crystal & symmetry & system & theory & remark & result \\
\hline
wurtzite GaN co-doped with Zn (16.7% of cation sites) and Hf (16.7% of cation sites) & - & (0001) film, +2% biaxial strain, one Ga$_{32}$Zn$_8$Hf$_8$N$_{48}$ SQS, lowest-barrier unconstrained switching path found, 48 f.u. & r²SCAN+rVV10 & - & transition-state cell volume normalized per cation site 24.80 Å3; axial ratio c/a of the saddle-point configuration 1.560; theoretical electronic band gap (at the transition state) 1.61 eV \\
β-Si3N4(0001) with 6.0 NH2 and 6.0 NH per nm² & - & etch step (*N)2(*NH)SiF + HF(g) → (*N)2SiF2···*NH2 (HF adding across the Si-N back bond (to *NH), with a neighbouring group of the surface as the proton's relay), 1.50 nm² cell & RPBE//r²SCAN+rVV10 & not checked against measurements; other bonds change too & ΔE from the separated reactants to the product 0.65 eV \\
isolated Cr adatom on Pt(111) at an A step (square microfacet) & - & - & transition-state theory on r²SCAN+rVV10 with PBEsol's prefactor & this method missed its lab check on barriers; the slab's magnetism may be an artefact; only a scale, as the barrier is under 3 kT & per-path rate constant for adatom hopping on the terrace at 400 °C 2.1e+11 s⁻¹ \\
gaseous Mo(CO) & - & name: carbonylmolybdenum & G0W0@ωB97X-D3(BJ)//ωB97X-D3(BJ) & not checked against measurements & E$_B$ of occupied level 7 (numbered from the HOMO, degenerate levels grouped) 14.2 eV; E$_B$ of occupied level 8 (numbered from the HOMO, degenerate levels grouped) 14.5 eV; E$_B$ of occupied level 9 (numbered from the HOMO, degenerate levels grouped) 17.7 eV; E$_B$ of occupied level 10 (numbered from the HOMO, degenerate levels grouped) 33.0 eV \\
near-interface As dangling bond back-bonded to one Al, one Ga and one In in Al$_2$O$_3$/As-terminated In$_{0.5}$Ga$_{0.5}$As(001) & - & 1.1 Å into the In0.5Ga0.5As from interface 1, the upper As-terminated (001) face of In0.5Ga0.5As against Al2O3, total charge 0, reaction: among the atoms of As• + NH3, a step that breaks As-As and N-H and forms As-H and As-N & HSE06 + transition-state theory with a kT/h prefactor & one path at one site in one model; a more direct path may be much lower; an end point may not be fully relaxed; not checked against measurements & base-10 logarithm of the zero-point-corrected forward rate in s⁻¹ at 125 °C -1.0; base-10 logarithm of the zero-point-corrected forward rate in s⁻¹ at 400 °C 4.9; log10 k_−1 (k_−1 in s⁻¹, reverse step, ZPE-corrected) at 125 °C 6.8; log10 k_−1 (k_−1 in s⁻¹, reverse step, ZPE-corrected) at 400 °C 9.5 \\
SiMe2(NMe2)2 adsorbed on bare wurtzite ZnO(10-10) & - & undissociated, 0.75 molecules/nm² & HSE06-D3//r²SCAN+rVV10 & not checked against measurements & adsorption energy, defined as E(adsorbate/surface) − E(surface) − E(free adsorbate) -2.04 eV \\
amorphous multicomponent oxide with In, Ga and Zn cations in a mole ratio of 5:1:3 & - & metal atom (of those within 4 Å) whose 1s level changes most at an O vacancy (charge +2) & HSE06 on r²SCAN geometries & such values missed their lab check; a learned potential made the glass; most sites include a lasting rearrangement of the glass & average absolute value of e²qQ/h (C_Q) for ⁶⁷Zn at 13 such sites occupied by zinc 37.8 MHz; ⁶⁷Zn C_Q magnitude (min of 13 Zn sites) 13.7 MHz; ⁶⁷Zn C_Q magnitude (max of 13 Zn sites) 56.5 MHz; standard deviation (1σ) of the magnitude of the ⁶⁷Zn quadrupolar coupling constant C_Q over 13 Zn sites 16.0 MHz; average absolute quadrupolar coupling constant C_Q of Zn-67, 6 sites bonded to 3 O 51.9 MHz; average absolute quadrupolar coupling constant C_Q of Zn-67, 6 sites bonded to 4 O 26.4 MHz \\
reaction SiCl4* → SiCl3* + Cl* on Si-terminated IrSi(011) (axes b < a < c) precovered with 3.8 PF3 per nm² & - & slab area 1.57 × 10⁻¹⁴ cm² per cell & harmonic transition-state theory on RPBE//rev-vdW-DF2 & may be too fast, as any rise to the separated fragments isn't counted & log10 of the reactive sticking coefficient at 300 °C, neglecting site blocking by the layer -28.0 \\
an extra Cl atom in amorphous Ru72B28 & - & in one cell, at the most stable site, with nearby atoms Ru 2.24, Ru 2.27, Ru 2.30, Ru 2.39, Ru 2.68 Å away, without zero-point energy & RPBE on rescaled r²SCAN geometries & not checked against measurements; a most stable site has a host atom moved to another place, and a lower one may have been missed; a learned potential made the glass & E$_{sol}$ (most stable site, per atom, vs. Cl$_2$ gas) 2.10 eV \\
perovskite BaZrO$_3$ with 1 Bi and 1 Li both substituting for Ba per 8 formula units & - & lowest-energy configuration found, zero stress, space group P4mm, pseudocubic axes with a ≤ b ≤ c & PBEsol on r²SCAN+rVV10 geometries & this method missed its lab check & aa component of the electronic dielectric tensor 4.92; high-frequency dielectric constant along b 4.92; ε$_∞$ along c 4.88 \\
the reaction Al(EtCp)(CH3)* → Al(CH3)* + (EtCp)* on Al-terminated Ni2Al3(10-11) & - & - & harmonic transition-state theory on optB88-vdW//rev-vdW-DF2 & the same calculation in rev-vdW-DF2 missed its lab check on barriers; an adsorbate's ring lies on the surface, and has nearly left its metal & log10 k$_{fwd}$ (s⁻¹) at 200 °C 11.7; log10 k$_{fwd}$ (s⁻¹) at 300 °C 11.9; log10 k$_{fwd}$ (s⁻¹) at 400 °C 12.0 \\
the aqueous cleavage of the Si-Si bond of SiF3-SiH2SiH3 (a cluster model of silicon) by F⁻ & - & 3 further explicit waters, etchant at 1 mol/L, an alternative to the lowest path found, associative path & DLPNO-CCSD(T)/CBS//B3LYP-D4 plus ωB97M-V/SMD solvation & this method missed its lab check; rough, as a constrained structure stands in for a saddle & overall free-energy barrier ΔG‡ (25 °C, largest climb from the reactants or any earlier minimum) 90.5 kJ mol⁻¹ \\
Pt2Al3 & P-3m1 & free-standing 1.17 nm thick (10-10) film, 10 atomic layers, both faces Al-terminated & r2SCAN & - & Fermi-level DOS per atom 0.154 states/(eV atom) \\
wurtzite aluminium nitride & - & $\mathrm{Y_{Al}}$-$\mathrm{Mg_{Al}}$ complex, charge 0, spin 1/2, about Cs symmetry, nucleus: Y with 5 N at 2.14 to 2.81 Å, part of the defect, 2.17 Å from the atom with the most spin & HSE06 & the isotropic part lacks core polarization & ⁸⁹Y isotropic hyperfine coupling constant -23.5 MHz; ⁸⁹Y uniaxial hyperfine constant (A∥ − a$_{iso}$)/2 -13.2 MHz \\
H interstitial at Si$_3$N$_4$/polar GaN interfaces & - & Ga-face (0001) GaN/amorphous Si$_3$N$_4$ interface 1, 2.7 Å on the a-Si$_3$N$_4$ side, bonded to 1 N in charge state +2, to 1 Si in charge state -1 & HSE06 & one site in one model; one charge is only metastable; the defect moves or rebonds away from this site; the H stays a proton, with its electrons on the stack's own atoms; this method missed its lab check & E(+1/0) − E$_V$, with E$_V$ of GaN 3.27 eV; E$_{CBM}$(GaN) − ε(+1/0) -0.06 eV; thermodynamic charge-state transition energy (+1/0) measured from the valence band top of amorphous Si$_3$N$_4$ 2.82 eV; depth of the (+1/0) defect level below the conduction band edge of amorphous Si$_3$N$_4$ 1.62 eV \\
interfacial diffusion of N at the Cu(111)/Ti(0001) coincidence interface & - & 4:3 surface cells in registry, relative rotation 30°, titanium strained by -0.6% and -0.6% & r2SCAN & this method missed its lab check; an idealized interface; metastable, as the host can rebuild around the defect; the defect probably lies lower away from the interface & diffusion activation energy along [-101], including any defect formation 0.20 eV; diffusion activation energy along [1-21], including any defect formation 0.20 eV; activation energy difference relative to bulk diffusion, along the easiest direction -0.88 eV; difference between grain-boundary and bulk activation energies plus segregation energy (lowest-barrier direction) -4.64 eV \\
gaseous AsMe2(tBu)⁺ & - & doublet, cation of: (tert-butyl)dimethylarsine & ωB97X-D3(BJ) & - & Hirshfeld charge of the arsenic atom 0.50 e; q$_{Hirshfeld}$ per Me ligand 0.12 e; Hirshfeld charge on the tert-butyl group 0.25 e; Hirshfeld spin population ρ$_{spin}$(As) 0.71; Hirshfeld spin population of each methyl group bound to the central atom 0.08; Hirshfeld group spin population of the tBu fragment 0.13 \\
aqueous reaction of the OH⁻ ion with Zr(OH)$_3$-NHZr(OH)$_3$ (a model cluster for the oxidised surface of zirconium nitride) that breaks the Zr–N bond & - & reactants plus 3 explicit H2O, etchant conc. 1 M, hydrolysis route & r²SCAN-D4/SMD//B3LYP-D4 & this method missed its lab check; the metal has fewer neighbors than in many solids, so may react far more easily than its film; the metal may hold too few waters; ωB97M-V's barriers on metals are below measured ones; forms with a further bridge, which can be much lower, were left out & overall free-energy barrier ΔG‡ (25 °C, largest climb from the reactants or any earlier minimum) 49.8 kJ mol⁻¹; log10(k$_{Eyring}$/s⁻¹) per bond at 25 °C with 1 mol/L etchant 4.1 \\
amorphous In-Ga-Zn oxide (In:Ga:Zn = 1:1:4) & - & O atom (bonded to 4 Zn; 3.07 Å from the defect) at an O vacancy holding one H (charge -1; as H on metal; the missing O was bonded to 1 Ga and 2 Zn; nearest metals Zn at 1.4 Å, Ga at 1.8 Å, Zn at 2.0 Å, Zn at 3.4 Å and In at 3.6 Å) & r2SCAN & such values missed their lab check; a learned potential made the glass; it may ionize in a larger cell; metals trap two of the electrons, and in HSE06 such forms are almost never as stable as charge +1 & NQCC C_Q for ¹⁷O 2.36 MHz; η$_Q$ 0.81 \\
reaction Rh(hfac)(CO)2* + O* → Rh(CF3C(O)CC(CF3)O)(CO)2* + OH* on Rh(111) precovered with 7.6 O per nm² & - & 1.57 nm² cell, hfac: hexafluoroacetylacetonate & r²SCAN+rVV10//rev-vdW-DF2 & the same calculation in rev-vdW-DF2 missed its lab check on clean surfaces' barriers; the layer has a lower arrangement that the search missed; the barrier may be too high, as the path starts above the reactants' lowest state; the layer rearranges into a higher form than its reference, and a lower one may exist; the search may have missed a lower arrangement of the layer; the slab's lower magnetic state isn't used; the clean surface's cell may differ in width & ΔE$_a$,app (covered − clean), with gas-phase reference states 3.02 eV \\
zinc-blende gallium monophosphide & - & $\mathrm{V_{Ga}}$-$\mathrm{N_{P}}$ complex, charge -3, C3v symmetry, local vibrational mode: the highest of 2, 2-fold degenerate & r2SCAN & - & Δω$_{harm}$ (¹⁴N → ¹⁵N at the defect N) -19.9 cm⁻¹ \\
wurtzite gallium mononitride & P6$_3$mc, no. 186 & $\mathrm{Zn_{Ga}}$-$\mathrm{In_{Ga}}$ complex, net magnetization 1 μB (q = 0), 0 μB (q = -1) & r2SCAN & such barriers missed their lab check, and real ones can be far lower & non-radiative hole-capture barrier by Marcus theory, starting from charge state -1 0.00 eV \\
Co diffusion along the coherent interface of Cu(111) with two sheets of h-BN & - & 1:1 coincidence cell, rotation angle 0°, BN strained by 0.7% and 0.7% & r²SCAN+rVV10 & the same calculation in r2SCAN missed its lab check; an idealized interface & ΔE$_{seg}$ (reference: most stable solute site in bulk Cu, negative = segregation favored) 0.01 eV \\
monoclinic HfO2 & P21/c & Sn on Hf's site next to interstitial Cu, charge +2, spin 1/2, about C1 symmetry, nucleus: O with 1 Cu at 1.91 Å, 2 Hf at 2.15 to 2.21 Å and 1 Sn at 2.17 Å, 1.91 Å from the atom with the most spin & PBEsol on HSE06 geometries & - & ¹⁷O hyperfine coupling (A$_{xx}$ + A$_{yy}$ + A$_{zz}$)/3 -26.2 MHz; electron–nuclear dipolar coupling constant T for ¹⁷O (A∥ = A$_{iso}$ + 2T) -19.2 MHz; integrated spin magnetization in the atom's Voronoi volume 0.114 electrons \\